LuRhPdGe2 (I-4m2, No. 119)
functional: PBEsol, quasi-harmonic to first order
average linear thermal expansion coefficient at 300 K (PBEsol): 12.6 ppm/°C
average αL (PBEsol, 300–1000 K): 13.3 ppm/°C
average Grüneisen parameter at 300 K (PBEsol): 2.15
(∂P/∂T)_V at 300 K from PBEsol: 5.04 MPa/K

RbNaS (P4/nmm, No. 129)
functional: DD-r2SCANH with spin-orbit coupling
calculated band gap Eg: 4.73 eV

ScAgAu3 (Cm, No. 8)
functional: PBEsol
net spin moment: 0.00 μ_B/atom

CdInTe2 (I-42m, No. 121)
functional: HSE06
calculated band gap Eg: 0.00 eV